{"compound": "Ga-III", "space_group": "I4/mmm", "system": "(110) surface, 10.0 Å film", "method": "r²SCAN+rVV10", "electron work function [eV]": 4.44, "experiment": "Ga (α-Ga, Cmce): work function 4.35 eV"}
{"compound": "SrLa2Cu6", "system": "(10-10) film, about 13 Å thick ({11-20} on the underlying hexagonal axes), with Li for the outermost Cu", "method": "hybrid DFT (HSE06)", "remark": "doubtful", "electron work function [eV]": 3.33}
{"compound": "AuAg6Zn2", "system": "(110) thin film, about 11 Å thick (on the ordered crystal's own axes), with Pd for the outermost Ag", "method": "DFT (r2SCAN)", "remark": "doubtful: the cells may differ in a second way, such as a distortion that only some of them made, so their differences needn't come from the stated change", "electron work function [eV]": 4.63}
{"compound": "Mg4NbPd5(101)", "space_group": "#123", "system": "8.7 Å film", "method": "hybrid DFT (HSE06)", "electron work function [eV]": 3.75}
{"compound": "YFe2GeP(100)", "space_group": "#107", "system": "3.9 Å film", "method": "DFT (LDA)", "electron work function [eV]": 4.35}
{"compound": "Th2NSbO", "system": "(100) thin film, about 10 Å thick, with Ce for the outermost Th", "method": "DFT (PBEsol)", "electron work function [eV]": 2.91}
{"compound": "LuCuAs2", "space_group": "P4/nmm", "system": "(100) surface, 9.5 Å film", "method": "DFT (r2SCAN)", "electron work function [eV]": 4.53}
{"compound": "Ti3Ga(111)", "space_group": "#221", "system": "9.2 Å film", "method": "hybrid DFT (HSE06)", "electron work function [eV]": 4.28}
{"compound": "Nb2MnPd(110)", "space_group": "#123", "system": "4.1 Å film", "method": "DFT (r2SCAN)", "electron work function [eV]": 4.34}
{"compound": "HfZrB4", "space_group": "P6/mmm", "system": "(11-20) surface, 9.4 Å film", "method": "r²SCAN+SOC", "electron work function [eV]": 4.11}
{"compound": "LaH2Cl", "system": "neutral La vacancy in a sheet, 72-atom cell", "method": "DFT (r2SCAN)", "remark": "doubtful: the cell's symmetry or starting geometry may have kept it from a lower structure", "electron work function [eV]": 5.07}
{"compound": "TaPt(110)", "space_group": "#63", "system": "5.4 Å film", "method": "N12", "electron work function [eV]": 3.83}